Calculated properties

When RuSc₂Si₂ (C2/m, monoclinic) (spin-orbit: if heavy) is calculated with linear response in r2SCAN, the electron-phonon coupling constant λ is 0.42.
When Zr₄ScN₄ (I4/m, tetragonal) is calculated with linear response in r2SCAN, the electron-phonon coupling constant λ is 0.72.